Computed values

compound  space group  system  functional  remark  result
wurtzite AlN  P63mc  interstitial C, in its lowest form at each charge  DD-r²SCAN  not checked against measurements  transition level above valence band (+2/+1) 2.55 eV; pressure coefficient of the transition level's height above the valence band (+2/+1) 4 meV/GPa; pressure coefficient of the transition level's depth below the conduction band (+2/+1) 40 meV/GPa
AlClI/γ-TiAl(110) (Al-terminated)  -  -  rev-vdW-DF2  this method missed its lab check  formation energy (against Al(s), HCl(g), HI(g) and H2(g)) -3.56 eV
diamond cubic Si  Fd-3m  Au on Si's site next to interstitial H, charge 0, Cs symmetry  r²SCAN  the ground state's spin is unsure  bond length H-Si (at the defect, 64-site cell, one k-point) 1.676 Å; net spin moment 2 μB
benzene adsorbed on α-quartz SiO2(0001) with 9.7 geminal silanols per nm²  -  coverage 0.70 per nm², intact  r²SCAN+rVV10  -  deformation energy of the surface 0.02 eV; deformation energy of the adsorbate 0.00 eV; interaction energy of the deformed adsorbate and surface -0.38 eV; nonlocal dispersion term of the adsorption energy -0.23 eV
pair of neutral Ge and Br atoms in vacuum  -  lowest electronic state found, positive if the Br end is positive  scalar-relativistic r²SCAN  -  dipole moment (0.6 Å apart) 1.38 D; dipole moment (0.7 Å apart) 1.95 D; dipole moment (0.8 Å apart) 2.21 D; dipole moment (0.9 Å apart) 2.48 D; dipole moment (1 Å apart) 2.67 D; dipole moment (1.1 Å apart) 2.81 D
pair of neutral Zr and Lu atoms in vacuum  -  lowest electronic state found, spin-unrestricted  scalar-relativistic r²SCAN  -  expectation value of S² (0.8 Å apart) 0.75; expectation value of S² (0.9 Å apart) 3.76; expectation value of S² (1 Å apart) 0.76; expectation value of S² (1.1 Å apart) 0.76; expectation value of S² (1.2 Å apart) 3.76; expectation value of S² (1.3 Å apart) 3.76
interstitial N at the Σ5 (310)[001] symmetric tilt grain boundary in fluorite NiSi2  -  most stable interstitial site, one solute atom per 0.92 nm²  r²SCAN  not checked against measurements  segregation energy from an interstitial site in bulk NiSi2 (negative if bound) -1.81 eV
otherwise H-covered Si(001)-2×1  -  reaction GeCl4(g) → GeCl3* + Cl* (dissociative adsorption) at the two atoms of one dimer (bare Ge and bare Ge), 2.36 nm² cell  r²SCAN+rVV10  this method missed its lab check on barriers  activation barrier (from the adsorbed state) 0.19 eV; transition-state energy (relative to the separated reactants) -0.25 eV; reverse barrier 2.32 eV; overall barrier (largest rise from any state to a later one) 0.19 eV
the sublimation 1/2 Zn2(C6H12NS2)4(s) → ZnC12H24N2S4(g) (C6H12NS2 has SMILES CCN(C(=S)[S-])C(C)C)  -  molecular crystal, space group P21/c, 2 formula units per primitive cell  PBE0-D4//rev-vdW-DF2  the same calculation in rev-vdW-DF2 missed its lab check on differences between like compounds  static sublimation energy (no vibrations) 150.4 kJ/mol; sublimation enthalpy at 298 K 147.8 kJ/mol
monoclinic zirconium(IV) oxide  -  Al dopant on a Zr site (Al$_{Zr}$), charge 0, spin 1/2, about C1 symmetry, nucleus: Al with 6 O at 1.86 to 2.11 Å, part of the defect, 2.11 Å from the atom with the most spin  PBEsol on HSE06 geometries  a lower, rearranged state exists; the isotropic part lacks core polarization  isotropic ²⁷Al hyperfine coupling a -15.8 MHz; axial ²⁷Al hyperfine coupling b (A∥ = a + 2b) 0.52 MHz
W (110), bare  -  HfCl4 adsorbed on a full inhibitor layer of benzaldehyde (bound by benzaldehyde → C7H5O* + ½ H2; 2.0 per nm²), 1.48 nm² cell, gas at 10 Pa  transition-state theory on optB88-vdW//r²SCAN+rVV10  not checked against measurements; the inhibitors move aside, over an unknown barrier; with estimated vibrations  log10 of the equilibrium fractional coverage by the intact molecule, ignoring reactions (250 °C) -2.3
a CuInP2S6-type monolayer of CuInP2S6  -  in a form with the mobile ion in the middle plane, moved towards the phosphorus, on the polar form's lattice  r²SCAN  not checked against measurements  energy relative to the polar form 298.62 meV per 10-atom cell
CoAl  Pm-3m  free-standing 0.96 nm diameter [100] nanowire, 18 atoms per repeat, as Al9Co9, 300 K, current along the wire  PBEsol  not checked against measurements  ballistic conductance 6.88 G₀; ballistic conductance per cross-sectional area 0.744 ×10¹⁵ S/m²; ratio to the bulk's ballistic conductance per area 1.53; ratio to the bulk's conductivity (at the same constant relaxation time) 1.01; share of the ballistic conductance in the majority spin channel 51 %
V_O defect in the interface region of a-Al$_2$O$_3$ on a-InGa$_3$Zn$_2$O$_8$  -  4.9 Å into the amorphous InGa3Zn2O8 from interface 1, total charge 0, reaction: the O vacancy + H2 → 2 H on its cations  r²SCAN  one path at one site in one model; not checked against measurements  energy of the initial state relative to the neutral site alone and H2 in the gas 0.29 eV; energy of the transition state relative to the neutral site alone and H2 in the gas 1.10 eV; energy of the final state relative to the neutral site alone and H2 in the gas 0.05 eV
hcp Ru bicrystal boundary of symmetric tilt type, GB plane (40-45), tilt axis [1-210]  -  -  LAK + Landauer transport  the same calculation in r2SCAN missed its lab check  specific resistance 0.579 fΩ m²; mean electron reflection probability 49.3 %; Landauer conductance per area 0.8508 ×10¹⁵ S/m²
isolated H adatom on free-standing single-layer antimonene (β phase)  -  -  rev-vdW-DF2  not checked against measurements  binding energy of the free neutral atom to the sheet (positive if bound) 1.36 eV
amorphous In-Zn oxide (In:Zn = 2:1)  -  Zn atom (bonded to 4 O; 3.04 Å from the defect) at an O vacancy holding one H (charge +1; as H on metal; the missing O was bonded to 2 In and 2 Zn; nearest metals In at 2.1 Å, Zn at 2.2 Å, Zn at 2.6 Å, In at 2.6 Å and Zn at 3.3 Å)  r²SCAN  not checked against measurements; a learned potential made the glass; without the cell's charged background, about 0.2 eV higher per unit of positive charge; with the core hole its sign may differ  initial-state Zn 1s binding-energy shift (relative to its element's mean in the defect-free film) 0.23 eV; initial-state Zn 1s binding-energy shift (relative to the same atom without the defect) 0.03 eV
aqueous [Hf(C4H3O6)(OH)(H2O)4]  -  square antiprismatic, singlet, ligand bound by 1 alcohol O and 2 carboxyl O, protonated at alcohol O; ligand, in any protonation state: L-tartrate  ωB97M-V/SMD//B3LYP-D4 with 12 explicit outer waters  -  total intrinsic atomic orbital charge on the outer waters -0.03 e
pristine TiN(100)  -  surface Ti atom (bonded to 5 N, and to Si of the adsorbate; 0.1 Å below the adsorbate-free surface's top heavy atom) beside reacted SiCl4 (split into Cl3Si (on Ti) and Cl (on Ti)), coverage 0.86 per nm²  RPBE ΔSCF on r²SCAN+rVV10 geometries  its lab check passed, but had no case like this; its calibration, in a metal, may not carry over; other products may be lower  core-level Ti 2p3/2 binding energy (from the Fermi level, calibrated to one measured line) 454.75 eV
Zn substituting for Si at the (112)[1-10] symmetric tilt grain boundary in C11b MoSi2  -  1.22 solute atoms per nm²  PBEsol + Landauer transport  the same calculation in r2SCAN missed its lab check on pure metals' clean boundaries; may not be converged; sensitive to the cell, as the crystal has few channels  specific resistance added to the clean boundary's 8.2 fΩ m²; specific resistance 21.9 fΩ m²; mean electron reflection probability 76.0 %; Landauer conductance per area 0.03467 ×10¹⁵ S/m²
gaseous AlH(SH)  -  name: hydrido(sulfanyl)aluminium  ωB97M-V//ωB97X-D3(BJ)  -  Al 3p share of the extra electron's orbital in the relaxed anion 40 %; Al 3s share of the extra electron's orbital in the relaxed anion 36 %; H 1s share of the extra electron's orbital in the relaxed anion 10 %; S 3p share of the extra electron's orbital in the relaxed anion 9 %; share of the extra electron's orbital in the relaxed anion that lies outside the free atoms' occupied shells 5 %; root-mean-square radius of the extra electron's orbital in the relaxed anion 2.1 Å
amorphous In-Ga-Zn-O (In:Ga:Zn = 1:1:2)  -  O atom (bonded to 1 In, 1 Ga and 2 Zn; 3.03 Å from the defect) at an O vacancy holding two H (charge 0; as two H on metals; the missing O was bonded to 3 In and 1 Zn; nearest metals In at 2.1 Å, Zn at 2.3 Å, In at 2.5 Å, In at 2.6 Å and Zn at 3.4 Å)  r²SCAN  not checked against measurements; a learned potential made the glass; includes a lasting rearrangement of the glass; with the core hole its sign may differ  initial-state O 1s binding-energy shift (relative to its element's mean in the defect-free film) 0.21 eV; initial-state O 1s binding-energy shift (relative to the same atom without the defect) -0.05 eV
gaseous GeCp(OH)  -  name: (cyclopentadienyl)(hydroxo)germanium  binary-encounter-Bethe (BEB) theory on Hartree-Fock orbitals with an ωB97M-V threshold  not checked against measurements  total electron-impact ionization cross section at 70 eV 16.0 Å²; total electron-impact ionization cross section at 100 eV 15.5 Å²; total electron-impact ionization cross section at 200 eV 12.2 Å²; total electron-impact ionization cross section at 500 eV 7.15 Å²; total electron-impact ionization cross section at 1000 eV 4.33 Å²
metallic silver (Ag)  No. 225  in tension along [110], other stresses relaxed  r²SCAN  -  distance between the Ag-Ag neighbours that the load stretches most (at 7.5% tensile strain) 3.121 Å; distance between the Ag-Ag neighbours that the load stretches most (at 8.8% tensile strain) 3.157 Å; distance between the Ag-Ag neighbours that the load stretches most (at 10% tensile strain) 3.194 Å